SrYPd2 in P4/mmm by r2SCAN+rVV10 -> net spin moment 0.00 Bohr magnetons per atom
barium triselenide (BaSe3) in P-421m, (101) surface plane by DFT (r2SCAN) -> ionisation energy 4.75 eV